Simulation summary

Rb4CuF7 (C2/m) by r2SCAN => magnetic moment per atom 0.00 μ_B/atom
NiRuIr4 (Pmmm) by r2SCAN => magnetic moment per atom 0.00 μ_B/atom
Na3Cr3SiS8 (R-3m) by r2SCAN => magnetic moment per atom 0.00 μ_B/atom
Eu2Pd2In (C2/c) by r2SCAN => magnetic moment per atom 2.83 μ_B/atom
Eu2(AsO4)(CO3) (P-1) by r2SCAN => magnetic moment per atom 1.18 μ_B/atom
Mn3Co (P-1) by r2SCAN => magnetic moment per atom 0.00 μ_B/atom
Lu3Co11B4 (P6/mmm) by r2SCAN => magnetic moment per atom 0.59 μ_B/atom
Ba12Au6Zn (Im-3) by r2SCAN => magnetic moment per atom 0.11 μ_B/atom
Mg2VNi3Bi3 (Cc) by r2SCAN => magnetic moment per atom 0.00 μ_B/atom
Yb2PdWO6 (C2/m) by r2SCAN+U => magnetic moment per atom 0.20 μ_B/atom
CaTiOsO6 (C2) by r2SCAN => magnetic moment per atom 0.00 μ_B/atom
TlNp2Cl7 (C2/m) by r2SCAN+U => magnetic moment per atom 0.80 μ_B/atom
Y7Pd2Zn (P4/mbm) by r2SCAN => magnetic moment per atom 0.13 μ_B/atom
NiMn2Fe3(PO4)6 (P1) by r2SCAN+U => magnetic moment per atom 0.39 μ_B/atom
Mn2Pd8Bi (C2/m) by r2SCAN => magnetic moment per atom 0.00 μ_B/atom
HfFeRuGa (I-4m2) by r2SCAN => magnetic moment per atom 0.00 μ_B/atom
CaFeNb2N4 (Cmcm) by r2SCAN => magnetic moment per atom 0.00 μ_B/atom
Ce6WO12 (R-3) by r2SCAN+U => magnetic moment per atom 0.32 μ_B/atom
Ba2Rh2Cu (Immm) by r2SCAN => magnetic moment per atom 0.00 μ_B/atom
V4GaGe (P4/mmm) by r2SCAN => magnetic moment per atom 0.00 μ_B/atom
U2Co3BeSi4 (P-4m2) by r2SCAN => magnetic moment per atom 0.00 μ_B/atom
ZrCrSi (I4/mmm) by r2SCAN => magnetic moment per atom 0.00 μ_B/atom
Na3Cr2ZrS6 (C2/m) by r2SCAN => magnetic moment per atom 0.00 μ_B/atom
Mn2Ti3S8 (C2/m) by r2SCAN => magnetic moment per atom 0.00 μ_B/atom